Calculated properties

Compound & Space group & System & Theory & Remark & Calculated band gap [eV] \\
\hline
ThTlAuSe₃ & Cmcm, orthorhombic & - & HSE06 & - & 2.08 \\
ZrIr₂Si(001) surface & Cmcm, orthorhombic & 10.3 Å thick film & v2-sregTM & - & 0.00 \\
Sn₂GeSe₆ & C2/m, monoclinic & 2D slab, 2-layer stack & rev-vdW-DF2 & - & 0.19 \\
HfNiGe(010) surface & Pnma, orthorhombic & 3.8 Å thick film & HSE06 & doubtful & 0.21 \\